Computed values

Task: estimate the r²SCAN result for phosphorus at an interstitial site (P_i) in C40 molybdenum disilicide (remark: may be far off, from a poor partition).
Answer: net atomic charge of P from Bader analysis, defect charge state +3 -2.36 e and net atomic charge of P from Bader analysis, defect charge state +1 -1.47 e